Computed values

With DLPNO-CCSD(T)/CBS//B3LYP-D4 plus ωB97M-V/SMD solvation, we obtain for Si–Si oxidation by HO2⁻(aq) in silicon modeled as the SiF3-SiH3 cluster (3 further explicit waters, etchant at 1 mol/L, multistep oxidation) (remark: this method missed its lab check; the change with temperature is unreliable) a log10 of the pseudo-first-order Eyring rate constant per bond in s⁻¹ at 80 °C and 1 mol/L etchant of 1.2.

Calculations on the gas-phase reaction Hf(OiPr)4 + H2S → Hf(OiPr)3(SH) + iPrOH with transition-state theory on ωB97M-V//PBE0-D3(BJ) (remark: not checked against measurements; the saddle lies below the separated products; the barrier from the reactants' complex may be much higher) yield a log10 of the pseudo-first-order rate constant in s⁻¹ at 100 Pa of co-reactant and 200 °C of -0.3, a log10 of the pseudo-first-order rate constant in s⁻¹ at 100 Pa of co-reactant and 300 °C of -0.1 and a log10 of the pseudo-first-order rate constant in s⁻¹ at 100 Pa of co-reactant and 400 °C of 0.1.